Calculated properties

With PBE0-D3(BJ)//ωB97X-D3(BJ), we obtain for gaseous InBr2 (name: indium dibromide) (remark: not checked against measurements) a vertical ionization potential of 8.70 eV, an AIE of 7.84 eV, a vertical EA of 2.62 eV, an AEA of 3.21 eV and an anion vertical electron detachment energy (VEDE) of 3.54 eV. With r2SCAN-D4//ωB97X-D3(BJ), we obtain for gaseous CH3C≡CH (name: propyne) (remark: this method's mean absolute error is over its lab check's limit) a vertical ionization potential of 10.17 eV. With PBE0-D3(BJ)//ωB97X-D3(BJ), we obtain for gaseous CCl2I2 (name: dichlorodiiodomethane) a vertical ionization potential of 9.12 eV. With PBE0-D3(BJ)//ωB97X-D3(BJ), we obtain for gaseous Mo(NtBu)Me (name: (tert-butylimido)(methyl)molybdenum) (remark: not checked against measurements) a vertical ionization potential of 7.24 eV, an AIE of 6.32 eV, a vertical EA of 0.58 eV, an AEA of 0.65 eV and an anion vertical electron detachment energy (VEDE) of 0.65 eV. Calculations on gaseous ZrCpH2 (name: (cyclopentadienyl)dihydridozirconium) with CCSD(T)//ωB97X-D3(BJ) (remark: not checked against measurements) yield a vertical ionization potential of 6.62 eV, an AIE of 6.31 eV, a vertical EA of 0.44 eV, an AEA of 0.68 eV and an anion vertical electron detachment energy (VEDE) of 0.77 eV. Calculations on gaseous Ni(OMe) (name: methoxonickel) with CCSD(T)//ωB97X-D3(BJ) (remark: not checked against measurements; spin-contaminated) yield a vertical ionization potential of 7.99 eV, an AIE of 7.83 eV and a vertical EA of 1.14 eV. Calculations on gaseous ReCl5 (name: rhenium pentachloride) with B2GP-PLYP-D3(BJ)//ωB97X-D3(BJ) (remark: not checked against measurements) yield a vertical ionization potential of 9.11 eV, an AIE of 9.19 eV, a vertical EA of 3.18 eV, an AEA of 3.75 eV and an anion vertical electron detachment energy (VEDE) of 4.24 eV. With PBE0-D3(BJ)//ωB97X-D3(BJ), we obtain for gaseous BH2(NEtMe) (name: (ethylmethylamino)borane) a vertical ionization potential of 9.35 eV. With B2GP-PLYP-D3(BJ)//ωB97X-D3(BJ), we obtain for gaseous HfCp2Me2 (name: bis(cyclopentadienyl)dimethylhafnium) (remark: not checked against measurements) a vertical ionization potential of 8.40 eV and an AIE of 7.78 eV. Calculations on gaseous ZrF3(NH2) (name: amidotrifluorozirconium) with B2GP-PLYP-D3(BJ)//ωB97X-D3(BJ) (remark: not checked against measurements) yield a vertical ionization potential of 10.55 eV, an AIE of 9.79 eV, an AEA of 0.22 eV and an anion vertical electron detachment energy (VEDE) of 1.50 eV. Calculations on gaseous BMeCl2 (name: dichloro(methyl)borane) with PBE0-D3(BJ)//ωB97X-D3(BJ) yield a vertical ionization potential of 11.22 eV and an AIE of 10.72 eV. With ωB97M-V//ωB97X-D3(BJ), we obtain for gaseous Ru(EtCp)Me (name: (ethylcyclopentadienyl)(methyl)ruthenium) (remark: not checked against measurements) a vertical ionization potential of 7.06 eV, an AIE of 6.75 eV and a vertical EA of 0.07 eV.